r2SCAN with HSE06 band edges run on CuMgVO₄ (No. 63), Hᵢ finished: unpaired-spin count for q = +1 = 0.00, unpaired-spin count for q = 0 = 1
r2SCAN+rVV10 with HSE06 band edges run on Zn₂TeSe (No. 160), Li_Zn, at (0, 0, 0.49), Wyckoff 3a finished: (0/−) level relative to the valence band maximum = 0.06 eV, (0/−) level's depth below the conduction band minimum = 1.48 eV
DFT-r2SCAN run on LaPd₂Ga₂ (No. 129), neutral Vac_Pd, lattice site 2a (0.75 0.25 0), μ_Pd at the Pd-rich limit finished: defect formation enthalpy ΔH_f = 1.42 eV
r2SCAN+U run on CaCo2F6 (P-31m), (11-20) surface, ending in 2 F over F, from the bulk band edges finished: valence band maximum below the vacuum level = 7.09 eV
DFT-r2SCAN run on LaMnSi2 (Cmcm), (150) surface, ending in Mn over Si finished: Mn magnetic moment (topmost sites, within atomic spheres) = 3.87 μB
DFT-r2SCAN run on CoGeTe (No. 61), (010) face, outermost layer Ge, subsurface Co finished: shift of the outer Ge atoms toward the vacuum, relative to the slab midplane = -0.40 angstrom
r2SCAN with HSE06 band edges run on La₃BO₃N₂ (No. 62), C_N, 4c position, (x, y, z) = (0.24, 0.25, 0.3) finished: emission FWHM at 300 K for hole capture in charge state -1 = 0.52 eV
DFT-HSE06 run on bixbyite In2O3 (Ia-3), Ga on In's site next to interstitial O finished: binding energy E_b (> 0 is attractive) for Ga_In[0] + Oᵢ[2+] -> (Ga_In–Oᵢ)[2+] = 0.61 eV, binding energy E_b (> 0 is attractive) for Ga_In[0] + Oᵢ[+] -> (Ga_In–Oᵢ)[+] = 0.54 eV, binding energy E_b (> 0 is attractive) for Ga_In[0] + Oᵢ[0] -> (Ga_In–Oᵢ)[0] = 0.45 eV
r2SCAN with HSE06 band edges run on BaGa₂Si₂O₈ (No. 15), Vac_Si, Wyckoff position 8f (0.08, 0.36, 0.52) (remark: further charges may be stable) finished: (2−/4−) level relative to the valence band maximum = 4.44 eV, (2−/4−) level's depth below the conduction band minimum = 1.55 eV
DD-RSH-CAM run on skutterudite IrP3 (Im-3), Si on P's site finished: (0/−) level relative to the valence band maximum = 0.00 eV, (0/−) level's depth below the conduction band minimum = 0.51 eV
r2SCAN+rVV10 run on MgHg3S4 (P-43m), (100) surface, ending in half a plane of Hg over 2 S finished: surface energy γ = 0.34 J m⁻²
DFT-r2SCAN run on U₄Tc₇Si₆ (No. 229), (100) face, outermost layer Tc₅Si₄, subsurface Si finished: work function = 4.49 eV
DFT-r2SCAN run on Ca₅Bi₃O₁₂ (No. 189), (10-10) face, outermost layer O, subsurface O and CaBi finished: surface energy γ = 0.83 J m⁻²
DFT-HSE06 run on Ge (germanium), Vac_Ge (remark: shallow levels aren't counted) finished: highest charge state in which the defect is stable = 0 e, q_min (most negative stable charge) = -4 e
r2SCAN with HSE06 band edges run on GaAlO₃ (No. 155), Oᵢ (remark: further charges may be stable) finished: emission FWHM at 300 K for hole capture in charge state -2 = 0.78 eV
r2SCAN with HSE06 band edges run on Ba2DySbO6 (Fm-3m), Er on Dy's site, in the growth that favours it most (remark: further charges may be stable) finished: formation energy ΔE_f with the Fermi level at the center of the bandgap = 0.03 eV